Computed values

* SnLa2SrO6 (R3), R3 configuration, 67% heteroatomic pairs: mBEEF (remark: doubtful: it includes the strain energy of another functional's geometry) energy difference ΔE with respect to the R3 arrangement having 71% dissimilar-atom pairs -4.976 meV atom⁻¹